Simulation summary

IrRhCo2 [I-4m2], Fe substituting for Rh, 1 in 9; r2SCAN meta-GGA (remark: doubtful); substitution energy -0.15 eV
LaNiO3 [R-3c], Hf substituting for La, 1 in 8; DFT (PBEsol); density of states within about 0.4 eV of the Fermi level 0.387 states/eV per atom; net spin moment of the cell 0.000 μB; largest spin moment on one atom 0.000 μB
Y3AuAl3Ge2 [P-62m]; r2SCAN meta-GGA; density of states within about 0.2 eV of the Fermi level 0.462 states/eV per atom
monoclinic Zr2GaSe4 [P2/m]; DFT (PBEsol); lattice constant a 6.384 Å; lattice constant b 3.681 Å; lattice constant c 7.463 Å; density 5.379 g/cm³; mean distance to the nearest neighbour 2.720 Å; mean distance from Se to its 4 nearest neighbours 2.758 Å
trigonal TiV8Mo3 [P3m1], vanadium-site Ta (Ta_{V}) (site 1 of 4), 1 in 24; HISS; density of states within about 0.4 eV of the Fermi level 0.401 states/eV per atom
CaNi5Al7 [C2], Ga substituting for Al (next to 6 Al and 4 Ni), 1 in 14; r2SCAN meta-GGA; substitution energy 0.15 eV
monoclinic H4CoO2Br2 [C2/m], neutral O self-interstitial (O_{i}), 27-atom cell; DFT-LDA; net spin moment of the cell 9 μB; largest spin moment on one atom 2.455 μB
rhombohedral Ba3Be3AsP2H3 [R3]; HSE06 hybrid DFT; calculated band gap 2.12 eV
orthorhombic FeCo4Si3 [Cmmm]; DFT (PBEsol); volume 10.3 Å³ per atom
Hf4Zr3C2N5 [I4mm]; r2SCAN meta-GGA; density of states within about 0.4 eV of the Fermi level 0.262 states/eV per atom
YBiNb2O8 [I-4]; SCAN+rVV10 (remark: doubtful: it includes the strain energy of another functional's geometry); energy of formation -2.96 eV per atom
monoclinic TaMo(100) slab [C2/m], 4.0 Å film; HSE06 hybrid DFT (remark: doubtful: it includes the strain energy of another functional's geometry); surface energy 3.20 J/m²